Simulation summary

compound & space group & theory & remark & alloy formation enthalpy from the Pm parent compounds WSeTe and WSTe [meV atom⁻¹] \\
\hline
monoclinic W4SeS3Te4 & Cm & LDA & doubtful: it includes the strain energy of another functional's geometry & 2.209 \\